DFT (r2SCAN) gives Ca at the Σ5 (310)[001] symmetric tilt grain boundary in bcc Mo (one solute atom per 0.78 nm²) (remark: this method missed its lab check) a segregation energy from a substitutional site in bulk Mo (negative if bound) (most stable site) of -1.05 eV.
DFT-PBEsol predicts that the band of the antisymmetric C-H stretch of CH3 bonded to Ir (2 modes per cell) at the reacting site after the step SiMe3* → SiMe2* + Me* (earlier: SiMe3(NMe2) dissociates at its bond to NMe2) on bare Ir(111) (1.0 nm² cell) (remark: not checked against measurements; the product may have lower forms) has an infrared intensity (per cell, field normal to the surface) of 0.2 km/mol.
PBEsol (partly with r2SCAN force constants) + T-matrix and Boltzmann transport gives a Ta interstitial in zinc-blende gallium arsenide (1 × 10^20 defects per cm^3, each with charge +2 and 3 unpaired electrons, no phonon scattering by free carriers) (remark: the same calculation in r2SCAN missed its lab check on dopants that give free carriers; the defect's scattering is probably a little low; leaves out scattering by the defect's spin or reorientation) a lattice thermal conductivity at 200 K of 24.9 W/(m K), a lattice thermal conductivity at 400 K of 14.8 W/(m K) and a lattice thermal conductivity at 600 K of 10.6 W/(m K).
hybrid DFT (HSE06) gives P on Si's site with added H near the interface of HfSiO4 on Si(001) (3.2 Å into the Si from interface 1, the upper (001) face of Si against HfSiO4) (remark: one site in one model; not checked against measurements) a binding energy (positive if bound) relative to interstitial H 7.9 Å into the Si (Fermi level at the CBM of Si) of 1.34 eV.